Crystal; Symmetry; System; Functional; Remark; Result
H at an interstitial site in low-density amorphous InGaZnO4, ρ = 5.53 g cm⁻³; -; averaged over sites; DD-PBE0 + transition-state theory with r2SCAN prefactors; "a learned potential made the glass; not checked against measurements; leaves out hops that are too fast for the theory, which lowers the mean"; log10 k_hop(400 °C) in s⁻¹, minimum-Ea H⁺ transfer to a neighbouring O, defect charge +1 7.8
aqueous Si–F bond breaking by H2O with HF as promoter in Si(SiH3)3–F (cluster model for Si following halogen-based etching); -; with 3 extra explicit water molecules and 1 M etchant, via an associative route; ωB97M-V/SMD//B3LYP-D4; this method missed its lab check; ΔGPC relative to isolated reactants (T = 25 °C) 38.7 kJ mol⁻¹
Mo(110) with half a monolayer of O adsorbed at three-fold hollows in a (2×1) pattern; -; "Hf atom (in C12H27HfO3; bonded to 3 O, and to 2 O of the surface) of reacted Hf(OtBu)4 (split into C12H27HfO3 (on O) and C4H9O (on Mo)), areal coverage of 0.55 per square nanometer"; r2SCAN on r2SCAN+rVV10 geometries; other products may be lower; "initial-state Bader charge of Hf (no core hole) 2.55 e; atoms-in-molecules (AIM) charge on Hf with the core vacancy present and its charge counted 2.59 e; increase in the adsorbate's Bader electron population with the core hole (an overestimate of the charge transfer) 0.62"
pristine copper (111) substrate; -; "O atom (bonded to C and Si, and to Cu of the surface; one of 2 alike) of intact adsorbed Si(OMe)4, areal coverage of 1.14 per square nanometer"; r2SCAN ΔSCF on r2SCAN+rVV10 geometries; its lab check passed, but had no case like this; O 1s binding energy (referenced to the Fermi level, calibrated to one measured line) 532.97 eV
amorphous Ga-Zn oxide (Ga:Zn = 2:1); -; "Zn atom (neighbours O at 1.85, 1.85 and 1.95 Å; nearest metal Zn at 2.96 Å; 2.29 Å from the defect) at an O vacancy (charge +2; the missing O was bonded to 2 Ga and 1 Zn; nearest metals Ga at 2.3 Å, Zn at 2.3 Å, Ga at 2.4 Å, Ga at 3.1 Å and Ga at 3.4 Å)"; LAK on r2SCAN geometries; "such values missed their lab check; a learned potential made the glass"; "⁶⁷Zn NMR quadrupolar coupling parameter C_Q 58.6 MHz; EFG asymmetry parameter η 0.35"
O vacancy near the interface of SiO2 on the polar faces of 4H-SiC; -; depth 3.1 Å from interface 1 into amorphous SiO2, 4H-SiC Si face (0001); r2SCAN; "one site in one model; a metastable level in HSE06; the same calculation in HSE06 missed its lab check"; defect level (+2/+1) above EV of 4H-SiC 0.63 eV
4H-SiC; -; interstitial nitrogen atom complexed with silicon-site titanium, 4H polytype, charge +2, spin 1/2, on the quasi-cubic site of Si, about Cs symmetry, nucleus: C with 1 N at 1.26 Å, 2 Si at 1.90 Å and 1 Ti at 2.79 Å, 1.26 Å from the atom with the most spin; r2SCAN on HSE06 geometries; -; spin density integrated over the atom's Voronoi cell 0.105 electrons
antipolar orthorhombic Pbca HfO2 with a magnesium cation fraction of 6.25% and a compensating oxygen-vacancy concentration of 3.12% of O sites; -; polar-phase (111) in-plane lattice, ε∥ = 0%, this phase in its lowest-energy epitaxial orientation, single quasirandom Hf30Mg2O62 supercell; PBEsol; not checked against measurements; "shortest axis of the pseudocubic unit cell 5.010 angstrom; middle pseudocubic lattice parameter 5.072 angstrom; longest pseudocubic axis 5.200 angstrom"
aqueous-phase deprotonation [Zr(C2O4)(H2O)6]²⁺ → [Zr(C2O4)(OH)(H2O)4]⁺ + H⁺ + H2O; -; ligand, in any protonation state: oxalate; PBE0-D3(BJ)/SMD//B3LYP-D4 with no outer waters and a literature proton hydration energy; "the same calculation in ωB97M-V/SMD missed its lab check; the method's mean absolute error on like measurements is 4.1 log units"; acidity constant pK_a at 25 °C -4.6
monolayer WSe2 capped with amorphous HfO2; -; "O atom (bonded to 2 Hf at 1.92 to 2.00 Å with an angle of 102°; 3.3 Å from the defect's centre; 1.4 Å into the amorphous HfO2 from the interface) at an O vacancy with added H (charge +1; 1.9 Å into the amorphous HfO2 from the interface) in a stack"; HSE06 ΔSCF on HSE06+D3(BJ) geometries; "atoms' shifts narrowly missed their lab check; one small model of the interface"; EB(O 1s, with defect) − EB(O 1s, same atom without defect) 0.16 eV
amorphous In-Ga mixed oxide with a molar In-to-Ga ratio of 1:1; -; "O atom (bonded to 1 In and 2 Ga; 2.99 Å from the defect) at an O vacancy (charge 0; the missing O was bonded to 3 Ga; nearest metals Ga at 1.4 Å, Ga at 1.9 Å, Ga at 2.3 Å, In at 3.4 Å and Ga at 3.7 Å)"; r2SCAN; "such values missed their lab check; a learned potential made the glass"; "¹⁷O quadrupolar coupling constant C_Q 4.90 MHz; EFG asymmetry parameter η 0.06"
arsenic vacancy near the Al2O3/In0.5Ga0.5As(110) interface; -; 9.1 Å into the In0.5Ga0.5As from interface 2, the lower (110) face of In0.5Ga0.5As against Al2O3, site bonded to 2 Ga + 2 In; r2SCAN; "one site in one model; the defect moves or rebonds away from this site; the same calculation in HSE06 missed its lab check"; U_eff = E(q+1) + E(q−1) − 2E(q) at q = -2 -0.10 eV
bare Re(0001); -; ordered monolayer of the thiol C18H38S (R-SH → RS* + ½ H2, R = octadecyl), 5.08 molecules per nm², 1 per cell; rev-vdW-DF2; "this kind of calculation missed its lab check; such changes were mostly too negative"; work function change upon coating -1.79 eV
reaction of the F⁻ anion with Si(OSiH3)(OH)2–OSiH3 (model compound for SiO2) that cleaves the Si–O linkage in water; -; with 4 extra explicit water molecules and 1 M etchant, via an associative route; r2SCAN-D4/SMD//B3LYP-D4; this method missed its lab check; "largest free energy barrier at 25 °C measured from the reactants or any preceding minimum 50.0 kJ mol⁻¹; log10(k_Eyring/s⁻¹) per bond at 25 °C with 1 mol/L etchant 4.0"
antipolar Pbca polymorph of HfO2 containing 12.5% gadolinium in its cation sublattice and 6.25% fluorine in its anion sublattice; -; zero stress, one Hf28Gd4O60F4 special quasirandom structure (SQS); r2SCAN+rVV10; -; "ECN of Gd 6.9; mean Gd bond length 2.296 angstrom; ECN of Hf 6.8; mean Hf bond length 2.134 angstrom; ECN of O 3.4; mean O bond length 2.141 angstrom"
Hf diffusion along the [1-100] symmetric tilt boundary with a (11-22) boundary plane in hcp Ru; -; -; RPBE; the same calculation in r2SCAN missed its lab check; "Hf–V pair migration energy along [1-100] (Ru sites) 2.37 eV; Hf–V pair migration energy along [11-2-3] (Ru sites) 1.87 eV"
regular O atom (as a self-trapping site) near the interface of amorphous HfO2 on amorphous InGaZn4O7; -; a-HfO2 side, 3.7 Å from interface 1, site with 2 Hf nearest neighbors; HSE06; one site in one model; total spin moment in charge state 0 0.00 Bohr magnetons
amorphous Ga-Zn mixed oxide with a molar Ga-to-Zn ratio of 5:1; -; "Ga atom (bonded to 4 O; 3.60 Å from the defect) at interstitial H (charge -1; as a hydroxyl; nearest metals Ga at 2.3 Å, Ga at 2.3 Å, Zn at 3.0 Å, Ga at 3.0 Å and Ga at 3.1 Å)"; r2SCAN; "such values missed their lab check; a learned potential made the glass; the structure isn't a minimum in HSE06; metals trap two of the electrons"; "quadrupole interaction constant C_Q of the ⁷¹Ga nucleus -16.8 MHz; EFG asymmetry parameter η 0.34"
h-BN; -; vacant nitrogen site complexed with boron-site magnesium, at the measured lattice, charge +1, spin 1/2, about Cs symmetry, nucleus: B with 3 N at 1.42 to 1.44 Å, 1.42 Å from the atom with the most spin, mean of 2 alike; HSE06; in a test radical the isotropic part was over 25% off the all-electron value; "isotropic hyperfine parameter a for ¹¹B -11.3 MHz; b(¹¹B) (A∥ = a + 2b) 2.50 MHz"
rhombohedral perovskite LaAlO3; -; vacant lanthanum site complexed with oxygen-site fluorine, ground-state configuration in each charge state; HSEsol; "rough, as the host's stress is far from linear; the supercell may bias an open shell's anisotropy; not checked against measurements"; "algebraically smallest eigenvalue of Pij, the elastic dipole tensor, in the 0 charge state (positive if the crystal expands) -0.7 eV; intermediate eigenvalue of the elastic dipole tensor in charge state 0 (positive for lattice expansion) -0.2 eV; maximum eigenvalue of the elastic dipole tensor Pij for q = 0 (positive = expansive) 0.8 eV"
monoclinic ZrO2; P21/c; Ba on Zr's site, net spin 0 μB at charge 0 and 1 μB at charge -1; r2SCAN; "one charge is never the lowest (negative U); the host also self-traps holes; from an extrapolated curve; such barriers missed their lab check, and real ones can be far lower"; Marcus barrier for hole capture in charge state -1 0.37 eV
amorphous In-Zn mixed oxide with a molar In-to-Zn ratio of 1:3; -; "O atom (bonded to 4 Zn; 2.70 Å from the defect) at interstitial H (charge +1; as a hydroxyl; nearest metals Zn at 2.4 Å, Zn at 2.5 Å, Zn at 2.7 Å, In at 2.8 Å and Zn at 3.0 Å)"; HSE06 on r2SCAN geometries; "such values missed their lab check; a learned potential made the glass; the sign means little, as η is near 1"; ¹⁷O quadrupolar coupling constant C_Q -1.46 MHz
amorphous Ga-Zn mixed oxide with a molar Ga-to-Zn ratio of 1:2; -; "O atom (of a hydroxyl; neighbours Zn at 2.05 Å (which has 3 O), Zn at 2.08 Å (5 O), Zn at 2.16 Å (5 O); H at 0.968 Å; 0.97 Å from the defect) at interstitial H (charge -1; as a hydroxyl; nearest metals Zn at 2.2 Å, Zn at 2.4 Å, Zn at 2.4 Å, Zn at 2.4 Å and Zn at 2.7 Å)"; LAK on r2SCAN geometries; "such values missed their lab check; a learned potential made the glass; metals trap two of the electrons, and in HSE06 such forms are almost never as stable as charge +1; includes a lasting rearrangement of the glass"; "¹⁷O quadrupolar coupling constant C_Q -7.16 MHz; EFG asymmetry parameter η 0.26"
α-Al2O3; R-3c, no. 167; oxygen self-interstitial complexed with aluminum-site silicon, charge 0, spin 1/2, about C1 symmetry, nucleus: Si with 6 O at 1.70 to 1.95 Å, part of the defect, 3.72 Å from the atom with the most spin; PBEsol on HSE06 geometries; "this charge is never the stable one; the isotropic part lacks core polarization"; "A_iso(²⁹Si) -20.9 MHz; A_dip(²⁹Si) (A∥ = A_iso + 2A_dip) -1.44 MHz"
amorphous In-Ga-Zn oxide (In:Ga:Zn = 5:1:6); -; "O atom (neighbours Zn at 1.92 Å (which has 3 O), Zn at 1.94 Å (4 O), Zn at 2.00 Å (4 O), In at 2.10 Å (5 O); 3.43 Å from the defect) at interstitial H (charge -1; as H on metal; nearest metals Zn at 1.6 Å, Zn at 1.9 Å, In at 2.0 Å, Zn at 2.2 Å and In at 3.4 Å)"; HSE06 ΔSCF on r2SCAN geometries; "not checked against measurements; a learned potential made the glass; usually not the lowest form at this charge; without the cell's charged background, about 0.2 eV higher per unit of positive charge"; core-electron binding energy shift ΔCEBE of O 1s from the O mean in the defect-free film 0.84 eV
clean anatase-TiO2(101) slab; -; "surface O atom (bonded to 2 Ti, and to Ti of the adsorbate; level with the adsorbate-free surface's top heavy atom; one of 2 alike) beside intact adsorbed TiCl4, areal coverage of 0.86 per square nanometer"; r2SCAN on r2SCAN+rVV10 geometries; -; "initial-state Bader charge of O (no core hole) -1.15 e; atoms-in-molecules (AIM) charge on O with the core vacancy present and its charge counted -0.76 e"
cubic InP; F-43m, no. 216; indium-site antimony, ground-state configuration in each charge state; r2SCAN; -; diagonal component of the isotropic elastic dipole tensor, P11 = P22 = P33 (charge state +2, EF at VBM, positive for lattice expansion) 2.8 eV
bare wurtzite ZnO(10-10); -; "surface O atom (bonded to 2 Zn, and to Si of the adsorbate; level with the adsorbate-free surface's top heavy atom) beside reacted Si2H6 (split into H4Si2 (on O and Zn) and 2 × H (on Zn)), coverage 0.75 per nm²"; r2SCAN on r2SCAN+rVV10 geometries; other products may be lower; "initial-state Bader charge of O (no core hole) -1.49 e; atoms-in-molecules (AIM) charge on O with the core vacancy present and its charge counted -0.91 e"
MoI4* + H* → MoI3* + HI* on Si-terminated Mo3Si(110) with a H precoverage of 14.8 per nm²; -; cell cross-section 1.35 nm^2; rev-vdW-DF2; "this method missed its lab check on clean surfaces' barriers; the layer rearranges into a higher form than its reference, and a lower one may exist; an adsorbed state may be short-lived; the barrier may be far too high, as the path may not begin at the reactant's lowest pose; only an estimate, as no saddle converged"; E_act vs. separately adsorbed reactants 2.59 eV
m-HfO2 (-111) slab in vacuum (P21/c, 6 cation layers); -; both faces carrying 2 H2O each, Al-doped (2 Al for Hf, 1 V_O) per 44 Å² cell, dopants just beneath the outermost cation layer; r2SCAN on r2SCAN+rVV10 geometries; "not checked against measurements; sensitive to the arrangement of H"; change in vacuum-level discontinuity on dopant incorporation (surface near the dopants minus remote surface) -0.39 eV
monoclinic Ga2O3; -; vacant oxygen site complexed with gallium-site tin, Ga site of CN 6 (mean Ga–O 2.00 Å) plus O site of CN 4 (mean O–Ga 2.01 Å), net spin 1 μB at charge +2, 0 μB at charge +1, metastable at charges +2 and +1; r2SCAN; "one charge is never the lowest (negative U); the pair isn't bound at some charges"; "total mass-weighted distortion ΔQ (+2/+1) 4.20 amu^½ Å; largest single-atom relaxation between charge states +2 and +1 0.34 angstrom"
tin interstitial in amorphous Ru80P20; -; largest interstitial voids as initial sites, relaxed, arithmetic mean over sites; r2SCAN; "this method missed its lab check; a learned potential made the glass; single hops understate the barrier to diffusion"; min Em (single hop) 1.84 eV